First-principles data

Task: estimate the r²SCAN result for interstitial Zn near the interface of a-SiO$_2$ on a-InGaZnO$_4$ (interface model 2) (0.7 Å into the amorphous SiO2 from interface 1, bonded to 4 O at charge +2, bonded to 4 O at charge 0) (remark: one site in one model; one charge is only metastable; includes a wider rearrangement of the stack; the same calculation in HSE06 missed its lab check).
Answer: thermodynamic transition level ε(+2/+1) relative to the valence band maximum of amorphous InGaZnO$_4$ 2.55 eV and thermodynamic transition level ε(+2/0) relative to the valence band maximum of amorphous InGaZnO$_4$ 1.87 eV